Computed values

1. Cu3 Ni1 Pt2 (Cm), biaxially strained by -1% in the (001) plane: DFT (PBEsol) average volume per atom 12 Å³ per atom
2. HfSi3C4 (P3m1): SevenNet-0 (machine-learned potential) c44 35.52 GPa
3. O2 Sn1 Zn1 (Pm): BLYP E_f -1.3 eV/atom
4. α-Si3N4 (P31c), +0.8% uniaxial strain along [11-20]: DFT (PBE) energy relative to the unstrained structure 0.560 meV per atom, applied uniaxial stress (σ > 0 for tension) 2.477 GPa
5. C5 Hf4 Ta1 (I4/mmm): DFT (PBEsol) average volume per atom 12 Å³ per atom
6. Hf3 S1 Se7 Ti1, nanosheet, biaxially strained in plane by +2%: DFT-LDA calculated energy band gap 0.2 eV
7. Fe2 Mn1 Ni6 Pd3 (Pm), -0.75% [001] uniaxial strain: DFT (PBEsol) average volume per atom 12 Å³ per atom
8. LiZnN (P-43m): DFT (PBEsol) directionally averaged hole effective mass (harmonic mean) 0.345 m_0